When the recoil ejection of O from the surface of (111) surface of aluminum, initially bare, with 7.3 oxygen atoms added per square nanometer (PKA: outermost O with 3 O–Al bonds to the surface, E_PKA = 10.56 eV, direction: outward normal, cell: 0.83 nm², temperature: 0 K, one trajectory) is calculated with r²SCAN molecular dynamics, the kinetic energy of the O along the normal (at 57.34 fs) is 1.16 eV, the kinetic energy of the O along the normal (at 72.28 fs) is 0.91 eV and the kinetic energy of the O along the normal (at 88.89 fs) is 0.74 eV.